Compound & Symmetry & Theory & Remark & Formation energy [eV/atom] & measured \\
\hline
RbHS & No. 160 & r2SCAN+D3(BJ) & - & -0.96 & RbHS (R-3m): formation enthalpy -0.902 eV/atom (298 K) \\
IrNiCu2 & P4mm & r2SCAN+rVV10 & - & 0.09 & - \\
V₃Se₄ (vanadium selenide) & No. 12 & DFT-LDA & not the ground state; doubtful: it includes the strain energy of another functional's geometry & -0.77 & - \\
ordered Zr₀.₇₅Ti₀.₂₅PtPd₂ & No. 139 & r2SCAN+SOC & - & -0.89 & - \\
intermetallic ZrMnPt₂ & No. 139 & r²SCAN & - & -0.91 & - \\
SrNiGe2 & Cmmm & GGA-PBEsol & - & -0.54 & - \\
Ba₂SiS₄ & No. 11 & MACE-MPA-0 (machine-learned potential) & - & -1.64 & - \\
Zr4Mn & I4/m & r²SCAN & - & 0.05 & - \\